Calculated properties

Calculations on Cu4 Li2 S8 Ta1 V1 (P-42m) with HSE06 hybrid DFT yield a theoretical bandgap energy of 2.02 eV.

Calculations on NaNbSiO5 (P21/c) with HSE06 hybrid DFT yield a theoretical bandgap energy of 5.02 eV.